Computed values

With r2SCAN+D3, we obtain for amorphous Ge$_{22.5}$Sb$_{13}$Se$_{64.5}$ (remark: a learned potential made the glass) a formation energy of -0.193 eV atom⁻¹. Calculations on amorphous Sb38As22Te40 with r2SCAN with HSE06's shift (remark: a learned potential made the glass) yield a refractive index (1550 nm) of 5.168. With r2SCAN with HSE06's shift, we obtain for amorphous As31Sb7Ge5Se57 (remark: a learned potential made the glass; this method failed a lab check: Tauc gap, between like materials) a calculated Tauc optical gap of 1.55 eV. With r2SCAN+rVV10, we obtain for amorphous (In$_2$O$_3$)$_{0.6}$(SiO$_2$)$_{0.304}$(SnO$_2$)$_{0.096}$ (remark: a learned potential made the glass) a mass per unit volume of 6.155 g cm⁻³, a modulus of elasticity of 106 GPa, a cation coordination number (mean) of 5.38, an average bond length d$_{avg}$ of 2.083 Å and a formation energy of -2.03 eV atom⁻¹. Calculations on amorphous Si$_{0.53}$Mg$_{0.47}$O$_{0.718}$N$_{0.541}$ with r2SCAN+rVV10 (remark: a learned potential made the glass) yield a mass per unit volume of 2.870 g cm⁻³, a modulus of elasticity of 142 GPa, a cation coordination number (mean) of 4.35, an average bond length d$_{avg}$ of 1.889 Å and a formation energy of -2.16 eV atom⁻¹. With r2SCAN, we obtain for amorphous Ga$_{17}$Ge$_{28}$Se$_{55}$ (remark: a learned potential made the glass) a static dielectric constant ε$_0$ of 16.5. Calculations on amorphous Ta56Ni24Ti20 with r2SCAN (remark: a learned potential made the glass) yield a mass per unit volume of 12.78 g cm⁻³, a mean coordination number ⟨r⟩ of 12.5, an average bond length d$_{avg}$ of 2.860 Å and a formation energy of -0.0166 eV atom⁻¹. Calculations on amorphous Ge26Si19Se55 with r2SCAN with HSE06's shift (remark: a learned potential made the glass; this method failed a lab check: Tauc gap, between like materials) yield a calculated Tauc optical gap of 1.45 eV. Calculations on amorphous Ge28Sb9Te63 with r2SCAN+rVV10 (remark: a learned potential made the glass) yield a mass per unit volume of 5.550 g cm⁻³, a modulus of elasticity of 23.5 GPa, a mean coordination number ⟨r⟩ of 2.76, an average bond length d$_{avg}$ of 2.729 Å and a formation energy of 0.0398 eV atom⁻¹. Calculations on amorphous Si$_{0.82}$Y$_{0.13}$Mg$_{0.05}$O$_{0.846}$N$_{0.692}$ with r2SCAN (remark: a learned potential made the glass) yield a static dielectric constant ε$_0$ of 8.01. Calculations on amorphous In82Sn18 oxide with r2SCAN (remark: a learned potential made the glass) yield a static dielectric constant ε$_0$ of 15.5. With r2SCAN+rVV10, we obtain for amorphous Zr$_{0.64}$La$_{0.36}$O$_{1.257}$N$_{0.375}$ (remark: a learned potential made the glass) a mass per unit volume of 5.779 g cm⁻³, a modulus of elasticity of 112 GPa, a cation coordination number (mean) of 6.28, an average bond length d$_{avg}$ of 2.286 Å and a formation energy of -3.19 eV atom⁻¹. With r2SCAN, we obtain for amorphous Fe$_{78}$Si$_9$B$_{13}$ (remark: a learned potential made the glass) a mass per unit volume of 7.126 g cm⁻³, a mean coordination number ⟨r⟩ of 12.3, an average bond length d$_{avg}$ of 2.513 Å and a formation energy of -0.00869 eV atom⁻¹. Calculations on amorphous (ZnO)$_{0.684}$(Ga$_2$O$_3$)$_{0.211}$(In$_2$O$_3$)$_{0.105}$ with r2SCAN with HSE06's shift (remark: a learned potential made the glass) yield a refractive index (633 nm) of 2.010. Calculations on amorphous Zr58Ba25Nb17 oxide with r2SCAN (remark: a learned potential made the glass) yield a static dielectric constant ε$_0$ of 18.6. Calculations on amorphous Sb25Ge23Te42Se10 with r2SCAN with HSE06's shift (remark: a learned potential made the glass; this method failed a lab check: Tauc gap, between like materials) yield a calculated Tauc optical gap of 0.559 eV.